DFT results

hybrid DFT (HSE06) predicts that a nitrogen-for-oxygen substitution in monoclinic hafnia (on the O site with 3 Hf neighbours at a mean 2.08 Å, net spin 1 μB at charge +4 and 0 μB at charge +3, in a metastable form at charge +3) (remark: it has rearranged away from the named sites; one charge is never the lowest (negative U); such energies were too low in their lab check) has a vertical emission energy for radiative electron capture at charge state +4 of 2.28 eV. DD-r²SCAN gives an arsenic-for-silicon substitution in beta-silicon nitride (#176) (net spin 0 μB at charge +1 and 1 μB at charge 0) (remark: one charge is never the lowest (negative U); such values missed their lab check) a vertical emission energy for radiative electron capture at charge state +1 of 1.16 eV, a vertical electron photoionization energy of the defect in charge state 0 of 4.43 eV, a vertical emission energy for radiative capture of a hole by the defect in charge state 0 of 2.52 eV and an E_abs for hole photoemission to the valence band from q = +1 (vertical) of 5.79 eV.